compound & symmetry & system & theory & result \\
\hline
Hf$_{4}$InC$_{2}$Sb(11$\bar{2}$0) & P$\bar{6}$m2 & thickness t = 6.7 Å & r2SCAN & E$_{vac}$ − E$_{F}$ 3.66 eV \\
ordered Hf$_{0.75}$Ti$_{0.25}$S$_{1.25}$Se$_{0.75}$ & Cm & - & r2SCAN+D3(BJ) & CBM effective mass 0.73 m0 \\
Cd$_{5}$Zn$_{2}$S$_{4}$Se$_{3}$ & R3m & neutral vacancy on the selenium sublattice (V$_{\mathrm{Se}}$) (site 2 of 3), 42 atoms per supercell & HSE12 & calculated widest band gap in the vicinity of the Fermi level 1.768 eV; calculated HOMO-LUMO energy gap ΔE$_{HL}$ 1.768 eV \\
YGaO$_{3}$ & R$\bar{3}$c & - & PBEsol & calculated energy band gap 4.08 eV \\
TiNbCN(001) & C2/m & thickness t = 15.5 Å & r2SCAN & DOS near E$_{F}$ (about ±0.2 eV) 0.367 states/eV per atom \\
Y$_{3}$Au$_{2}$Ag & P4/mmm & neutral vacancy on the gold sublattice (V$_{\mathrm{Au}}$), 24 atoms per supercell & r2SCAN & average outward displacement of the defect's nearest neighbors -0.017 Å; max. displacement of host atoms 0.125 Å \\
Y$_{4}$ZnN$_{3}$ & P6$_{3}$/mmc & neutral yttrium antisite on the zinc site (Y$_{\mathrm{Zn}}$), 48 atoms per supercell & r2SCAN & average outward displacement of the defect's nearest neighbors 0.088 Å; max. displacement of host atoms 0.201 Å \\
CdSnGe$_{2}$O$_{6}$(001) & C2/c & thickness t = 5.3 Å & SG4 & EA 3.77 eV \\